{"formula": "CaScSn2", "sg": "Amm2, #38", "xc": "r2SCAN", "absolute value of the nuclear quadrupole coupling constant of scandium [MHz]": 1.10, "maximum scandium nuclear quadrupole resonance (NQR) frequency [MHz]": 0.217}
{"formula": "AcMo(BO3)2", "sg": "R-3, #148", "xc": "r2SCAN+U", "local magnetic moment on Mo [Bohr magnetons]": 1.81}
{"formula": "Ag2SnAsS4", "sg": "P1, #1", "xc": "r2SCAN", "L* value": 67, "CIELAB red-green coordinate a*": -1, "colour coordinate b*": -1, "metric chroma C*ab": 2}
{"formula": "diindium pentatelluride", "sg": "I4/m, #87", "xc": "r2SCAN+rVV10", "electron effective mass m* [mₑ]": 0.33}
{"formula": "GaTiSe3", "sg": "Pnma, #62", "xc": "r2SCAN+rVV10", "average Bader charge of Ga [e]": 1.05, "average Bader charge of Ti [e]": 1.61, "average Bader charge of Se [e]": -0.89}
{"formula": "Cr2Rh9Ir", "sg": "P4/mmm, #123", "xc": "r2SCAN", "DOS at the Fermi level (SOC included) [per eV per atom]": 0.94, "cohesive energy with SOC [eV/atom]": 5.16}
{"formula": "BaPt2In5", "sg": "Immm", "xc": "r2SCAN", "Ba-site Vzz [×10²¹ V/m²]": 10.5, "electric field gradient asymmetry η at the barium nucleus": 0.31, "absolute value of the nuclear quadrupole coupling constant of barium [MHz]": 60.0, "maximum barium nuclear quadrupole resonance (NQR) frequency [MHz]": 30.5}
{"formula": "HfZrRuRh", "sg": "F-43m, #216", "case": "99Ru Mössbauer effect", "xc": "r2SCAN", "ruthenium isomer shift referenced to metallic ruthenium [mm/s]": 0.03, "Mössbauer quadrupole coupling of ruthenium [mm/s]": 0.00}
{"formula": "Ba3(BO3)As", "sg": "P6_3/mmc, #194", "xc": "r2SCAN", "shear modulus G [GPa]": 29.7, "tensile modulus [GPa]": 74.1, "Poisson's coefficient ν": 0.25, "calculated density [g/cm³]": 4.91, "bulk modulus [GPa]": 46.4, "universal elastic anisotropy index": 0.43}
{"formula": "Li3Nb4O12", "sg": "P1, #1", "xc": "r2SCAN", "elastic constant C44 [GPa]": 51.1, "elastic constant C55 [GPa]": 63.1, "elastic constant C66 [GPa]": 69.5, "elastic constant C14 [GPa]": 1.3, "elastic constant C15 [GPa]": -1.1, "elastic constant C16 [GPa]": -10.4}
{"formula": "FeNi12Ga3", "sg": "P4/mmm", "xc": "r2SCAN", "Fe-site Vzz [×10²¹ V/m²]": 0.55, "electric field gradient asymmetry η at the iron nucleus": 0.00}
{"formula": "Ba4Y2Cu5FeO14", "sg": "Cmmm, #65", "xc": "r2SCAN+U", "Fe-site Vzz [×10²¹ V/m²]": 7.10, "electric field gradient asymmetry η at the iron nucleus": 0.04}
{"formula": "YMnInTe3", "sg": "Cmcm", "xc": "r2SCAN with spin–orbit coupling", "anisotropy constant K [MJ/m³]": 0.024, "magneto-crystalline anisotropy energy E_MCA [meV per magnetic atom]": 0.028}
{"formula": "Zr6Co5Ru", "sg": "Cmmm, #65", "xc": "r2SCAN", "shear modulus G [GPa]": 68.2, "tensile modulus [GPa]": 176, "Poisson's coefficient ν": 0.29, "calculated density [g/cm³]": 7.82, "bulk modulus [GPa]": 142, "universal elastic anisotropy index": 0.02}
{"formula": "Ca2PdZn7", "sg": "P-4m2", "xc": "r2SCAN", "remark": "metallic, and in good metals electrons carry most of the heat", "B/G": 3.26, "longitudinal wave velocity [km s⁻¹]": 4.06, "transverse elastic wave velocity vt [km s⁻¹]": 1.89, "average sound speed v_avg [km s⁻¹]": 2.13, "Debye temperature (ΘD) [K]": 240, "minimum lattice contribution to the thermal conductivity [W m⁻¹ K⁻¹]": 0.63}
{"formula": "Sr3In2As4", "sg": "Pnnm, #58", "xc": "r2SCAN+rVV10", "electron density-of-states effective mass [mₑ]": 0.096, "CB effective density of states at 300 K [cm^-3]": 7.5e+17, "energy offset of the second conduction band from the first [eV]": 0.32, "mh [mₑ]": 0.51, "valence-band density-of-states effective mass [mₑ]": 0.71, "NV (300 K) [cm^-3]": 1.5e+19}